(110) AlRh2Mn surface (#225), 6.3 Å film
functional: GGA-PBEsol
electron work function: 4.64 eV

MoNb, (110) thin film, about 9 Å thick, with W for the outermost Nb
functional: r²SCAN
electron work function: 4.58 eV